Computed values

When lanthanum–scandium co-doped tetragonal Hf0.5Zr0.5O2 (P42/nmc), on 3.12% and 3.12% of cation sites respectively, with 1.56% of O sites vacant as compensation (no applied stress, one SQS realization with cell contents Hf15Zr15LaScO63) is calculated with r²SCAN+rVV10 (remark: not checked against measurements; the tetragonal cell is distorted, and is tetragonal only on average), the K_VRH is 184 GPa and the shear modulus (Voigt–Reuss–Hill average) is 70 GPa.
We ran r²SCAN+rVV10 on Y/Nb co-doped tetragonal HfO2 (P42/nmc) with 3.12% Y and 3.12% Nb on the cation sites (no applied stress, one SQS realization with cell contents Hf30YNbO64) (remark: not checked against measurements) and found that its K_VRH is 199 GPa and its shear modulus (Voigt–Reuss–Hill average) is 61 GPa.
We ran r2SCAN meta-GGA on Mg,Nb-codoped polar orthorhombic ZrO2 (Pca2₁) with 3.12% Mg and 6.25% Nb on the cation sites (no applied stress, one SQS realization with cell contents Zr29Nb2MgO64) (remark: not checked against measurements) and found that its K_VRH is 193 GPa and its shear modulus (Voigt–Reuss–Hill average) is 102 GPa.
When Ga,Nb-codoped polar orthorhombic HfO2 (Pca2₁) with 12.5% Ga and 12.5% Nb on the cation sites (no applied stress, one SQS realization with cell contents Hf24Ga4Nb4O64) is calculated with r²SCAN+rVV10 (remark: not checked against measurements; uncertain, as one strain is very soft), the K_VRH is 168 GPa and the shear modulus (Voigt–Reuss–Hill average) is 95 GPa.
When Si-doped m-Hf0.5Zr0.5O2 (P21/c), 18.8 cat% Si (no applied stress, one SQS realization with cell contents Hf13Zr13Si6O64) is calculated with r²SCAN+rVV10 (remark: not checked against measurements; the monoclinic phase is strongly distorted), the K_VRH is 185 GPa and the shear modulus (Voigt–Reuss–Hill average) is 75 GPa.
When vacancy-compensated P42/nmc ZrO2 with 6.25 cation% Y and 1.56% of the O sites empty (dopants filling adjacent cation layers in sequence, layer normal along c of the polar phase) (relaxed lattice, Zr30Y2O63 simulation cell) is calculated with r²SCAN+rVV10 (remark: not checked against measurements), the K_VRH is 192 GPa and the shear modulus (Voigt–Reuss–Hill average) is 79 GPa.
When tetragonal ZrO2 (P42/nmc) with Si on 6.25% of cation sites in a layer-by-layer filling of adjacent cation planes normal to the polar phase's c axis (relaxed lattice, Zr30Si2O64 simulation cell) is calculated with r²SCAN+rVV10 (remark: not checked against measurements), the K_VRH is 158 GPa and the shear modulus (Voigt–Reuss–Hill average) is 56 GPa.
We ran r²SCAN+rVV10 on monoclinic (P21/c) Hf0.5Zr0.5O2 with Cr on 6.25% of the cation sites and compensating vacancies on 1.56% of the O sites (stress-free, one quasi-random Hf15Zr15Cr2O63 cell) (remark: not checked against measurements) and found that its K_VRH is 196 GPa and its shear modulus (Voigt–Reuss–Hill average) is 93 GPa.
We ran r²SCAN+rVV10 on Dy-doped, O-deficient tetragonal HfO2 (P42/nmc) with Dy on 18.8% of cation sites and compensating vacancies on 4.69% of O sites (no applied stress, one SQS realization with cell contents Hf26Dy6O61) (remark: not checked against measurements; the tetragonal cell is distorted, and is tetragonal only on average; nearer to cubic than to tetragonal) and found that its K_VRH is 213 GPa and its shear modulus (Voigt–Reuss–Hill average) is 81 GPa.
When polar o-ZrO2 co-doped with cation-site Sc (3.12%) and anion-site Cl (1.56%) (no applied stress, one SQS realization with cell contents Zr31ScO63Cl) is calculated with GGA-PBEsol (remark: not checked against measurements), the K_VRH is 199 GPa and the shear modulus (Voigt–Reuss–Hill average) is 100 GPa.
We ran DFT-LDA on vacancy-compensated Mn-doped Pca2₁ Hf0.5Zr0.5O2, Mn on 9.38% of cation sites and vacancies on 4.69% of O sites (no applied stress, one SQS realization with cell contents Zr15Hf14Mn3O61) (remark: not checked against measurements; the gap is narrow, which makes responses unsure) and found that its K_VRH is 204 GPa and its shear modulus (Voigt–Reuss–Hill average) is 83 GPa.
When O-deficient, Tm-doped monoclinic Hf0.5Zr0.5O2 (P21/c), 18.8% of cation sites holding Tm and 4.69% of O sites empty for charge neutrality (no applied stress, one SQS realization with cell contents Hf13Zr13Tm6O61) is calculated with r²SCAN+rVV10 (remark: not checked against measurements), the K_VRH is 178 GPa and the shear modulus (Voigt–Reuss–Hill average) is 86 GPa.
When monoclinic (P21/c) Hf0.5Zr0.5O2 where Ta occupies 6.25% of the cation sites and N occupies 3.12% of the anion sites (no applied stress, one SQS realization with cell contents Hf15Zr15Ta2O62N2) is calculated with r²SCAN+rVV10 (remark: not checked against measurements), the K_VRH is 196 GPa and the shear modulus (Voigt–Reuss–Hill average) is 99 GPa.
When yttrium–scandium co-doped tetragonal HfO2 (P42/nmc), on 3.12% and 3.12% of cation sites respectively, with 1.56% of O sites vacant as compensation (no applied stress, one SQS realization with cell contents Hf30YScO63) is calculated with r²SCAN+rVV10 (remark: not checked against measurements; the tetragonal cell is distorted, and is tetragonal only on average), the K_VRH is 178 GPa and the shear modulus (Voigt–Reuss–Hill average) is 64 GPa.
When polar o-ZrO2 co-doped with cation-site La (12.5%) and anion-site F (6.25%) (no applied stress, one SQS realization with cell contents Zr28La4O60F4) is calculated with r2SCAN meta-GGA (remark: not checked against measurements), the K_VRH is 180 GPa and the shear modulus (Voigt–Reuss–Hill average) is 87 GPa.
We ran r²SCAN+rVV10 on C-doped m-Hf0.5Zr0.5O2 (P21/c), 12.5 cat% C (no applied stress, one SQS realization with cell contents Hf14Zr14C4O64) (remark: not checked against measurements) and found that its K_VRH is 170 GPa and its shear modulus (Voigt–Reuss–Hill average) is 77 GPa.
When Gd,Nb-codoped polar orthorhombic HfO2 (Pca2₁) with 3.12% Gd and 3.12% Nb on the cation sites (no applied stress, one SQS realization with cell contents Hf30GdNbO64) is calculated with r2SCAN meta-GGA (remark: not checked against measurements), the K_VRH is 215 GPa and the shear modulus (Voigt–Reuss–Hill average) is 114 GPa.
When polar o-ZrO2 co-doped with cation-site La (3.12%) and anion-site F (1.56%) (no applied stress, one SQS realization with cell contents Zr31LaO63F) is calculated with r2SCAN meta-GGA (remark: not checked against measurements), the K_VRH is 198 GPa and the shear modulus (Voigt–Reuss–Hill average) is 101 GPa.
We ran r²SCAN+rVV10 on polar orthorhombic (Pca21) Hf0.5Zr0.5O2 with Mg on 3.12% of the cation sites, compensating vacancies on 1.56% of the O sites and uncompensated vacancies on 3.12% of the O sites (stress-free, one quasi-random Zr16Hf15MgO61 cell) (remark: not checked against measurements) and found that its K_VRH is 207 GPa and its shear modulus (Voigt–Reuss–Hill average) is 102 GPa.
We ran r²SCAN+rVV10 on monoclinic (P21/c) ZrO2 where Ta occupies 12.5% of the cation sites and N occupies 6.25% of the anion sites (no applied stress, one SQS realization with cell contents Zr28Ta4O60N4) (remark: not checked against measurements) and found that its K_VRH is 198 GPa and its shear modulus (Voigt–Reuss–Hill average) is 96 GPa.
We ran DFT-LDA on vacancy-compensated La-doped Pca2₁ Hf0.75Zr0.25O2, La on 12.5% of cation sites and vacancies on 3.12% of O sites (no applied stress, one SQS realization with cell contents Hf21Zr7La4O62) (remark: not checked against measurements; uncertain, as one strain is very soft) and found that its K_VRH is 211 GPa and its shear modulus (Voigt–Reuss–Hill average) is 87 GPa.
We ran GGA-PBEsol on polar orthorhombic (Pca21) Hf0.5Zr0.5O2 with Sn on 6.25% of the cation sites and uncompensated vacancies on 1.56% of the O sites (stress-free, one quasi-random Hf15Zr15Sn2O63 cell) (remark: not checked against measurements) and found that its K_VRH is 194 GPa and its shear modulus (Voigt–Reuss–Hill average) is 101 GPa.
When vacancy-compensated Bi-doped Pca2₁ HfO2, Bi on 6.25% of cation sites and vacancies on 1.56% of O sites (no applied stress, one SQS realization with cell contents Hf30Bi2O63) is calculated with r²SCAN+rVV10 (remark: not checked against measurements), the K_VRH is 210 GPa and the shear modulus (Voigt–Reuss–Hill average) is 109 GPa.
We ran r²SCAN+rVV10 on monoclinic (P21/c) HfO2 with La on 12.5% of the cation sites and W on 6.25% of the cation sites (stress-free, one quasi-random Hf26La4W2O64 cell) (remark: not checked against measurements; the monoclinic phase is strongly distorted) and found that its K_VRH is 162 GPa and its shear modulus (Voigt–Reuss–Hill average) is 67 GPa.